Simulation summary

Li₅Ir₄H in P6₃/mmc
functional: r²SCAN+rVV10
net magnetic moment μ: 0.0 μB per atom

Zn₅(NO₃)₂(OH)₈·2H₂O in C2/m
functional: r²SCAN+rVV10
net magnetic moment μ: 0.0 μB per atom